We ran HSE06 on the Sc adatom defect in free-standing monolayer WSe2 (2H phase) (remark: the same atoms are lower as another defect; such sites, shapes and spins missed their lab check) and found that its M_tot (spin only, q = -1) is 0.0 μ_B, its nearest-neighbor Sc–Se distance in charge state -1 is 2.39 Å, its Sc atom height h relative to the outer atomic plane of the sheet at charge -1 is 1.24 Å and its Bader charge of Sc for the defect in charge state -1 is 1.43 e.
When the gas-phase dissociative ionization e⁻ + AlCl3(thf) → AlCl3⁺ + THF + 2 e⁻ (thf: tetrahydrofuran) is calculated with B2GP-PLYP-D3(BJ)//ωB97X-D3(BJ) (remark: not checked against measurements), the thermodynamic threshold (T = 0 K) is 13.03 eV.
We ran transition-state theory with Eckart tunneling on r2SCAN-D4//ωB97X-D3(BJ) on the protolytic elimination of HBr from SiBr4 + CH3OH to form SiBr3OCH3 in the gas phase (remark: the same calculation in ωB97M-V missed its lab check on rates) and found that its log₁₀ of the second-order rate constant (cm³ molecule⁻¹ s⁻¹) in the infinite-pressure limit at 100 °C is -21.8, its log₁₀ of the second-order rate constant (cm³ molecule⁻¹ s⁻¹) in the infinite-pressure limit at 200 °C is -20.2, its log₁₀ of the second-order rate constant (cm³ molecule⁻¹ s⁻¹) in the infinite-pressure limit at 300 °C is -19.1 and its log₁₀ of the second-order rate constant (cm³ molecule⁻¹ s⁻¹) in the infinite-pressure limit at 400 °C is -18.3.
When iPrOH adsorbed on bare rutile SnO2(110) (coverage 0.78 per nm², intact) is calculated with RPBE-D3//r2SCAN+rVV10 (remark: depends on the slab's thickness), the adsorption energy, negative when adsorption is favourable is -1.58 eV.